HSE06 run on monoclinic HfO2 (P21/c), N on O's site next to a vacancy of O, on the O site with 4 Hf neighbours at a mean 2.20 Å and the O site with 3 Hf neighbours at a mean 2.08 Å, net spin 0 μB at charge +1 and 1 μB at charge 0 finished: charge-state transition level (0/1+) referenced to the VBM = 4.06 eV, charge-state transition level (0/1+) under the CBM = 1.66 eV
HSE06 run on anosovite-type Ta3N5, substitutional B impurity at the N site, at the 4c position, 4 × Ta at ⟨d⟩ = 2.14 Å (remark: a charge may not be stable) finished: charge-state transition level (4+/5+) referenced to the VBM = 1.36 eV, charge-state transition level (4+/5+) under the CBM = 0.91 eV
DD-RSH-CAM run on tetragonal gallium aluminum antimonide (GaAlSb2) (P-4m2, #115), Cl interstitial defect, ordered alloy (remark: a lower state may be missing; spin-orbit coupling matters here, and is left out; this method missed its lab check) finished: charge-state transition level (1-/1+) referenced to the VBM = 0.41 eV, charge-state transition level (1-/1+) under the CBM = 0.75 eV
r²SCAN with HSE06 band edges run on hafnium zirconium oxide (HfZrO4) (Cmmm, #65), Au interstitial defect (remark: a lower state may be missing; spin-orbit coupling matters here, and is left out; less sure for a partly filled d or f shell; an unsure finite-size correction; the carriers may be the host's own; a charge may not be stable; the host's gap may be too narrow) finished: charge-state transition level (4+/5+) referenced to the VBM = 0.79 eV, charge-state transition level (4+/5+) under the CBM = 4.51 eV
HSE06 run on isolated W adatom on a freestanding 2H-phase WSe2 monolayer biaxially stretched by 4% (remark: the adatom has sunk in, nearly as a split interstitial; the same atoms are lower as another defect; such values missed their lab check) finished: charge-state transition level (0/1+) referenced to the VBM = 0.23 eV, charge-state transition level (0/1+) under the CBM = 1.26 eV, absolute (+1/0) transition level (vacuum level = 0) = -5.36 eV
G0W0@r²SCAN + r²SCAN+rVV10 relaxation energies run on cristobalite-like GeSe2 (I-42d, #122), substitutional Pt impurity at the Ge site (remark: spin-orbit coupling matters here, and is left out; less sure for a partly filled d or f shell; not converged with the cell's size; not checked against measurements) finished: charge-state transition level (2-/1-) referenced to the VBM = 1.94 eV, charge-state transition level (3-/2-) referenced to the VBM = 2.50 eV
DD-r²SCAN run on gallium arsenide (GaAs), Se–vacancy complex (Se(As)–V(As)), spin-polarized, total moment 1 μB at charge state -1 and 0 μB at charge state -2, not the lowest-energy structure but a metastable one at charge state -1 (remark: one charge is never the lowest (negative U); the same atoms are lower as another defect; it has rearranged away from the named sites) finished: charge-state transition level (2-/1-) referenced to the VBM = 0.61 eV, charge-state transition level (2-/1-) under the CBM = 0.74 eV
HSE06 run on B-Ta2O5, substitutional Zr impurity at the Ta site (remark: less sure for a partly filled d or f shell; the host's gap is unsure) finished: charge-state transition level (1-/1+) referenced to the VBM = 0.94 eV, charge-state transition level (1-/1+) under the CBM = 3.81 eV
HISS run on monoclinic indium gallium zinc oxide (InGaZnO4) (P2/m, #10), Al–Li complex (Al(Zn)–Li(Zn)), ordered cation arrangement, net magnetization 1 μB (q = +1), 0 μB (q = 0) (remark: this method missed its lab check) finished: charge-state transition level (0/1+) referenced to the VBM = 0.80 eV, charge-state transition level (0/1+) under the CBM = 3.24 eV
DD-r²SCAN run on α-quartz SiO2 (P3221), Ga on Si's site next to interstitial Cu, in its lowest form at each charge (remark: not checked against measurements) finished: charge-state transition level (0/1+) referenced to the VBM = 4.88 eV, pressure coefficient of the energy separation from the VBM up to the (+1/0) level = 39 meV/GPa, pressure coefficient of EC − ε(+1/0) = 90 meV/GPa
HSE06 run on rhombohedral BaTiO3, substitutional P impurity at the O site (remark: the host's gap is unsure; not checked against measurements) finished: charge-state transition level (3+/5+) referenced to the VBM = 2.64 eV, charge-state transition level (3+/5+) under the CBM = 1.52 eV, charge-state transition level (1-/3+) referenced to the VBM = 2.86 eV, charge-state transition level (1-/3+) under the CBM = 1.30 eV
HSE06 run on monoclinic BiSbTe3 (P2/m, #10), substitutional Pt impurity at the Sb site, ordered alloy (remark: an unsure finite-size correction; spin-orbit coupling matters here, and is left out; less sure for a partly filled d or f shell; this method missed its lab check) finished: charge-state transition level (1-/1+) referenced to the VBM = 0.34 eV, charge-state transition level (1-/1+) under the CBM = 0.29 eV
HSE06 run on monoclinic ZrO2, La–H complex (La(Zr)–H(i)), most stable geometry for each charge state (remark: not checked against measurements) finished: charge-state transition level (2-/0) referenced to the VBM = 4.16 eV, pressure coefficient of the energy separation from the VBM up to the (0/-2) level = -9 meV/GPa, pressure coefficient of EC − ε(0/-2) = 6 meV/GPa
DD-RSH-CAM run on MgZnSe2 (P-4m2), As on Se's site, an ordered alloy (remark: this method missed its lab check) finished: charge-state transition level (1-/0) referenced to the VBM = 1.63 eV, charge-state transition level (1-/0) under the CBM = 2.12 eV
DD-r²SCAN run on tetragonal HfSiO4 (I4_1/amd, #141), Si on the Hf site, net spin moment: 1 μB for charge -1, 0 μB for charge -2 finished: charge-state transition level (2-/1-) referenced to the VBM = 6.44 eV, charge-state transition level (2-/1-) under the CBM = 2.14 eV
DD-r²SCAN run on hexagonal La2O3, Y–O complex (Y(La)–O(i)), most stable geometry for each charge state (remark: not checked against measurements) finished: charge-state transition level (0/2+) referenced to the VBM = 1.40 eV, pressure coefficient of the energy separation from the VBM up to the (+2/0) level = -26 meV/GPa, pressure coefficient of EC − ε(+2/0) = 29 meV/GPa
HSE06 run on YAG (Y3Al5O12) (Ia-3d), Ce on Al's site, on the 16a site with 6 O neighbours at a mean 1.92 Å (remark: less sure for a partly filled d or f shell; the host's gap may be too narrow; not checked against measurements) finished: charge-state transition level (0/1+) referenced to the VBM = 3.75 eV, charge-state transition level (0/1+) under the CBM = 2.53 eV
r²SCAN run on gallium phosphide (GaP), substitutional Pd impurity at the Ga site, net spin moment: 2 μB for charge +1, 3 μB for charge 0 (remark: the spin is unsure; this method missed its lab check) finished: charge-state transition level (0/1+) referenced to the VBM = 0.10 eV, charge-state transition level (0/1+) under the CBM = 1.75 eV
r²SCAN with HSE06 band edges run on zinc-blende CdS (F-43m, #216), substitutional Ir impurity at the Cd site (remark: spin-orbit coupling matters here, and is left out; less sure for a partly filled d or f shell) finished: charge-state transition level (1+/2+) referenced to the VBM = 0.62 eV, charge-state transition level (1+/2+) under the CBM = 1.49 eV, charge-state transition level (0/1+) referenced to the VBM = 1.12 eV, charge-state transition level (0/1+) under the CBM = 0.99 eV
HSE06 run on beta-Ga2O3, N–H complex (N(O)–H(i)), O sublattice position coordinated by 3 Ga atoms, mean separation 1.91 Å, total spin magnetization 1 μB (charge state +3), 0 μB (charge state +2), metastable state of the +2 defect (remark: the pair isn't bound at some charges) finished: charge-state transition level (2+/3+) referenced to the VBM = 1.88 eV, charge-state transition level (2+/3+) under the CBM = 2.33 eV
HSE06 run on galena (PbS) (Fm-3m, #225), substitutional Nb impurity at the Pb site (remark: spin-orbit coupling matters here, and is left out; less sure for a partly filled d or f shell; this method missed its lab check) finished: charge-state transition level (2+/3+) referenced to the VBM = 0.55 eV, charge-state transition level (2+/3+) under the CBM = 0.26 eV
G0W0@r²SCAN + r²SCAN+rVV10 relaxation energies run on cubic magnesium cadmium telluride (Mg3CdTe4) (P-43m, #215), substitutional P impurity at the Cd site, ordered alloy (remark: spin-orbit coupling matters here, and is left out; a charge may not be stable; the host's gap may be too narrow; not converged with the cell's size; not checked against measurements) finished: charge-state transition level (1+/2+) referenced to the VBM = 0.41 eV, charge-state transition level (0/1+) referenced to the VBM = 1.88 eV, charge-state transition level (1-/0) referenced to the VBM = 1.76 eV, charge-state transition level (3-/2-) referenced to the VBM = 3.01 eV
r²SCAN with HSE06 band edges run on cubic magnesium zinc selenide (MgZn7Se8) (F-43m, #216), W interstitial defect, ordered alloy (remark: a lower state may be missing; spin-orbit coupling matters here, and is left out; less sure for a partly filled d or f shell; the host's gap may be too narrow) finished: charge-state transition level (1+/2+) referenced to the VBM = 1.52 eV, charge-state transition level (1+/2+) under the CBM = 0.97 eV, charge-state transition level (0/1+) referenced to the VBM = 2.25 eV, charge-state transition level (0/1+) under the CBM = 0.25 eV
r²SCAN with HSE06 band edges + a hydrogenic model with r²SCAN's band mass run on cubic gallium aluminum arsenide (Ga7AlAs8) (F-43m, #216), substitutional Te impurity at the As site, ordered-alloy host, Wyckoff position 16e, coordinated by 4 Ga atoms (mean bond length 2.46 Å) (remark: spin-orbit coupling matters here, and is left out; this method missed its lab check) finished: charge-state transition level (0/1+) referenced to the VBM = 1.48 eV, charge-state transition level (0/1+) under the CBM = 0.01 eV
r²SCAN run on aluminum nitride (AlN), Be–S complex (Be(Al)–S(N)), most stable geometry for each charge state (remark: one charge would lose its carrier to a band; not checked against measurements) finished: charge-state transition level (0/1+) referenced to the VBM = -0.14 eV, pressure coefficient of the energy separation from the VBM up to the (+1/0) level = -16 meV/GPa, pressure coefficient of EC − ε(+1/0) = 58 meV/GPa
r²SCAN+rVV10 run on Ca on W's site in free-standing monolayer 2H-WS2 (remark: depends on the cell's size; such values missed their lab check) finished: charge-state transition level (0/1+) referenced to the VBM = -0.08 eV, charge-state transition level (0/1+) under the CBM = 2.05 eV, absolute (+1/0) transition level (vacuum level = 0) = -6.03 eV
HSE06 run on tetragonal indium aluminum phosphide (InAlP2) (P-4m2, #115), substitutional Hf impurity at the Al site (remark: spin-orbit coupling matters here, and is left out; less sure for a partly filled d or f shell; this method missed its lab check) finished: charge-state transition level (0/1+) referenced to the VBM = 1.74 eV, charge-state transition level (0/1+) under the CBM = 0.52 eV
DD-RSH-CAM run on monoclinic scandium aluminum nitride (ScAl7N8) (Cm, #8), substitutional Ir impurity at the Sc site, ordered alloy (remark: spin-orbit coupling matters here, and is left out; less sure for a partly filled d or f shell; a charge may not be stable; the carriers may be the host's own) finished: charge-state transition level (2+/3+) referenced to the VBM = 0.18 eV, charge-state transition level (2+/3+) under the CBM = 5.82 eV
HSE06 run on sphalerite (ZnS), substitutional Sn impurity at the S site (remark: the host's gap may be too narrow) finished: charge-state transition level (1-/0) referenced to the VBM = 2.32 eV, charge-state transition level (1-/0) under the CBM = 1.05 eV, charge-state transition level (2-/1-) referenced to the VBM = 3.04 eV, charge-state transition level (2-/1-) under the CBM = 0.34 eV
HSE06 run on diamond cubic Si (Fd-3m), Zn on Si's site next to interstitial Cr, net spin 4 μB at charge 0 and 5 μB at charge -1 finished: charge-state transition level (1-/0) referenced to the VBM = 0.88 eV, charge-state transition level (1-/0) under the CBM = 0.26 eV
HSE06 run on wurtzite ZnO (P63mc), Cu on Zn's site next to interstitial H, net spin 1 μB at charge +1 and 0 μB at charge 0 finished: charge-state transition level (0/1+) referenced to the VBM = 1.73 eV, charge-state transition level (0/1+) under the CBM = 0.81 eV
r²SCAN with HSE06 band edges run on Ge, substitutional Ta impurity (remark: an unsure finite-size correction; spin-orbit coupling matters here, and is left out; less sure for a partly filled d or f shell; this method missed its lab check) finished: charge-state transition level (1-/0) referenced to the VBM = 0.31 eV, charge-state transition level (1-/0) under the CBM = 0.45 eV